DFT results

[r2SCAN fit to orders] CaIrO4 (P2/c), transition: Néel: θCW (fit to energies of magnetic configurations) = -1054 K, magnon band width W_mag (fit to spin configurations) = 167 meV, magnon velocity from energy mapping = 65.3 km s⁻¹
[a learned potential, which relaxed it where DFT didn't] RbVMoF6 (P-3m1): MLIP-relaxed volume = 16.97 Å3/atom, formation energy E_f from a purely MLIP-based relaxation = -2.662 eV per atom, MLIP E_hull (MLIP-relaxed structure) = 173 meV atom⁻¹
[r2SCAN] Ba(O2)3 (C2/c): mass density = 3.40 g/cm³, energy above the lowest-energy combination of other phases = 76 meV atom⁻¹, cohesive energy = 3.56 eV per atom
[PBE] NbW2Ni3B3 (Amm2): formation energy = -0.37 eV per atom
[PBE] Ag2BiO4 (I41/a): mass density = 8.41 g/cm³, energy above the lowest-energy combination of other phases = 10 meV atom⁻¹, cohesive energy = 3.35 eV per atom, total density of states (TDOS) at EF = 0.60 per eV per atom
[r2SCAN] Zr3NbO8 (I-42m): formation energy = -3.44 eV per atom
[r2SCAN+rVV10] Ba3SbI3 (Pmma): formation energy = -1.81 eV per atom
[r2SCAN] TiNi6B3 (P63mc): calculated energy gap = 0.00 eV
[r2SCAN] Rb2NiP2 (I4/m): V/N = 35.8 Å3/atom
[r2SCAN+rVV10] PbSn3O8 (Cmmm): net magnetization = 0.00 μB/atom
[r2SCAN+rVV10] Ag3BiS3 (P2/c): formation energy = -0.18 eV per atom
[r2SCAN+rVV10] LiTlTe (Pnma): K0 = 26 GPa
[PBE] CsDyZnTe3 (Cmcm) (remark: 4f moments left out): net magnetization = 0.00 μB/atom
[r2SCAN+rVV10] Li2MnF5 (C2/c): modulus of elasticity in shear = 29 GPa, Young's modulus = 75 GPa
[r2SCAN+rVV10] HgB2O3F (R-3): mass density = 5.48 g/cm³, cohesive energy = 5.45 eV per atom
[r2SCAN] trimolybdenum phosphide (Mo3P) (I-42m): net magnetization = 0.00 μB/atom
[r2SCAN] Th3IrAs2 (P4/nmm): mass density = 10.81 g/cm³, cohesive energy = 6.50 eV per atom, total density of states (TDOS) at EF = 0.654 per eV per atom
[derived from the RPA on formation and cohesion (on r2SCAN's orbitals)] Li13Sn5 (P-3m1): formation energy per lithium atom in the random phase approximation = -0.62 eV
[r2SCAN+rVV10] LiMn2AsTe (P4/nmm): calculated Eg (direct) = 1.47 eV
[r2SCAN+U] CrGeO4 (I41md): mass density = 5.56 g/cm³, energy above the lowest-energy combination of other phases = 22 meV atom⁻¹, total density of states (TDOS) at EF = 0.04 per eV per atom
[r2SCAN] Mn5Ge3C (P63/mcm): mass density = 7.48 g/cm³, energy above the lowest-energy combination of other phases = 91 meV atom⁻¹, cohesive energy = 4.01 eV per atom, total density of states (TDOS) at EF = 0.35 per eV per atom
[r2SCAN+rVV10] Cu2BrCl (P4/nmm): modulus of elasticity in shear = 11 GPa, Young's modulus = 29 GPa
[r2SCAN] FeTlAs (P4/mmm): formation energy = -0.04 eV per atom
[PBE] half-Heusler TiPdSb: maximum local moment m_max = 0.67 μ_B, magnetisation μ0M = 0.16 T, Fermi-level spin polarization magnitude = 80 %, min(E_non-FM) − EFM = 15 meV per magnetic atom